DFT results

At the r²SCAN level, MoSi$_{2}$ (moly disilicide) (No. 180) (C40 phase, under uniaxial tensile stress along [2$\bar{1}$$\bar{1}$0]) (remark: treated as a metal, though r2SCAN gives it a small gap) shows a distance between the Si-Si neighbours that the load stretches most (at 0% tensile strain) of 2.670 Å, a distance between the Si-Si neighbours that the load stretches most (at 1% tensile strain) of 2.690 Å, a distance between the Si-Si neighbours that the load stretches most (at 2.5% tensile strain) of 2.723 Å, a distance between the Si-Si neighbours that the load stretches most (at 5% tensile strain) of 2.779 Å, a distance between the Si-Si neighbours that the load stretches most (at 7.5% tensile strain) of 2.836 Å and a distance between the Si-Si neighbours that the load stretches most (at 10% tensile strain) of 2.896 Å.
At the r²SCAN level, an ordered alloy with Te on 1 of 16 Si sites in Si (Fd-3m) (neutral Si15Te cell of symmetry R3m, in shear on (111) along [11-2], other stresses relaxed) (remark: the cell distorts with no load, and only one orientation of that was followed; a metastable form, as the cell has a lower one with no load) shows a distance between the Si-Si neighbours that the load stretches most (at 0% shear strain) of 2.357 Å, a distance between the Si-Si neighbours that the load stretches most (at 1.4% shear strain) of 2.361 Å, a distance between the Si-Si neighbours that the load stretches most (at 3.5% shear strain) of 2.367 Å, a distance between the Si-Si neighbours that the load stretches most (at 7% shear strain) of 2.376 Å, a distance between the Si-Si neighbours that the load stretches most (at 8.8% shear strain) of 2.381 Å and a distance between the Si-Si neighbours that the load stretches most (at 9.6% shear strain) of 2.383 Å.